In7CCl12 (space group R-3, rhombohedral) / PET-MAD-S 1.6 (machine-learned potential) / bulk modulus 25 GPa